First-principles data

| Crystal | Symmetry | Case | Functional | Remark | Result |
|---|---|---|---|---|---|
| hydroxylated wurtzite ZnO(10-10) slab with surface densities of 3.0 terminal OH, 3.0 bridging OH and 3.0 H2O per nm² | - | Cl atom (bonded to Zn of the surface; accepting 2 H bonds from O) of reacted MoO2Cl2 (split into ClHMoO3 (with OH from the slab, with no bond to the surface) and Cl (on Zn)), surface coverage 0.75 nm⁻² | r²SCAN ΔSCF on r²SCAN+rVV10 geometries | not checked against measurements; other products may be lower | Cl 2p3/2 binding energy minus that of Cl bonded to Mo in gaseous MoO2Cl2 -3.19 eV; initial-state contribution to the Cl 2p3/2 core-level shift relative to Cl bonded to Mo in gas-phase MoO2Cl2 -2.02 eV; screening contribution to the Cl 2p3/2 binding energy shift with respect to Cl bound to Mo in gaseous MoO2Cl2 -1.17 eV |
| Si52N56H16 model of Si-rich a-SiN:H with 13% hydrogen content | - | reaction Si-H + H2 → Si-H + H2 of one molecule with one Si-H bond, single representative site, d(Si–H) = 1.48 Å, attacked Si coordination: 1 H + 3 N, leaving H coordination: 1 Si | r²SCAN on r²SCAN+rVV10 geometries | not checked against measurements; the glass is a bond-switching model | pre-reactive complex energy relative to the separated reactants (free molecule and empty glass) 0.02 eV |
| alpha-aluminum oxide | R-3c, no. 167 | hafnium–calcium complex (Hf_Al–Ca_Al), lowest-energy configuration for each charge state | DD-r²SCAN | the supercell may bias an open shell's anisotropy; not checked against measurements | P_min (q = +1, EF at VBM), lowest principal value of the elastic dipole tensor Pij (P > 0 for expansion) 37.2 eV; elastic dipole P_mid (intermediate eigenvalue, positive for outward expansion of the crystal), charge +1, EF = VBM 37.6 eV; highest principal component of the elastic dipole tensor, P_max (charge state +1, Fermi level at the valence band maximum, positive for expansion of the host) 42.6 eV |
| hafnia | Pca21, no. 29 | scandium–fluorine complex (Sc_Hf–F_O), lowest-energy configuration for each charge state | HSE06 hybrid DFT | not checked against measurements | Ω_rel at q = 0 0.4 Å³; dE_f/dε for biaxial strain in the (001) plane, tension positive, q = 0 6 meV/%; dE_f/dε (uniaxial stress ∥ [100], tensile ε > 0, q = 0) 3 meV/% |
| the gas-phase protolysis V(N(CH3)2)4 + HCOOH → V(N(CH3)2)3(HCOO) + HN(CH3)2 | - | - | ωB97X-D3(BJ) | - | molar activation entropy from infinitely separated reactants along the doublet reaction path at 1 bar and 298 K -191.4 J/(mol K); ZPVE term in the enthalpy barrier for the doublet channel with respect to infinitely separated reactants 3.6 kJ mol⁻¹ |
| SiCl3OCH3/ZrSi2(021) (c < a < b setting, Si-terminated) | - | - | rev-vdW-DF2 | an adsorbed state has a lower form, perhaps behind a barrier | ΔE_ZPE upon adsorption 0.02 eV; Bader charge on the adsorbate (net) -0.06 e; adsorbate-induced work function change, one adsorbate per 0.92 nm² -0.28 eV; highest harmonic vibrational frequency of the adsorbate 3030 1/cm |
| vacant N site with F introduced at the defect near the boundary between Si3N4 and (001)-oriented Si | - | in the amorphous Si3N4, 0.3 Å away from interface 1 | r2SCAN meta-GGA | one site in one model; the defect moves or rebonds away from this site; includes a wider rearrangement of the stack; its depth differs with its charge; the same calculation in HSE06 missed its lab check | ε(+1/0) − E_VBM, Si 0.31 eV |
| w-aluminum nitride | - | zirconium–calcium complex (Zr_Al–Ca_Al), charge +1, spin 1/2, about C1 symmetry, nucleus: Al with 4 N at 1.85 to 1.90 Å, 1.9 Å from the atom with the most spin, the higher in isotropic coupling's size of 2 such | r²SCAN on HSE06 geometries | - | ²⁷Al CQ 5.88 MHz; Voronoi atomic spin population ρ -0.006 electrons |
| indium antimonide | F-43m, no. 216 | pure shear stress on the (111) plane in the [1-10] direction | r2SCAN meta-GGA | - | shear component of the Cauchy stress at an imposed shear strain of 21% 2.96 GPa; shear component of the Cauchy stress at an imposed shear strain of 24.5% 3.15 GPa; shear component of the Cauchy stress at an imposed shear strain of 28% 3.24 GPa; shear component of the Cauchy stress at an imposed shear strain of 31.5% 3.22 GPa; shear component of the Cauchy stress at an imposed shear strain of 35% 3.04 GPa |
| SiO2 on unstrained Si0.5Ge0.5(001) | - | Ge atom (bonded to 2 Si at 2.45 to 2.46 Å and 1 Ge at 2.53 Å; 0.0 Å from the defect's centre; 0.7 Å into the Si0.5Ge0.5 from the interface) at a Ge dangling bond (backed by two Si and one Ge) (charge -1; 0.7 Å into the Si0.5Ge0.5 from the interface) in a stack | HSE06 hybrid DFT | one small model of the interface; the alloy is an ordered stand-in | ground-state IAO charge of Ge -0.31 e |
| BN | F-43m | Ar migration by the interstitial mechanism, path: the lowest for long-range travel, charge 0 | DFT (PBEsol) | not checked against measurements | E_mig 1.12 eV |
| C-type yttria | - | vacancy–aluminum complex (Va_O–Al_Y), charge +1, spin 1/2, on the Y site with 6 O at a mean 2.28 Å, about C1 symmetry, nucleus: Y with 5 O at 2.21 to 2.37 Å, with the most spin | HSE06 hybrid DFT | hardly checked against measurements for such a metal; the orbital term is left out, and may be large; the isotropic part lacks core polarization | yttrium-89 principal hyperfine coupling closest to zero -77.9 MHz; ⁸⁹Y principal hyperfine coupling constant (intermediate in magnitude) -79.5 MHz; ⁸⁹Y hyperfine A-tensor eigenvalue of largest magnitude -96.6 MHz |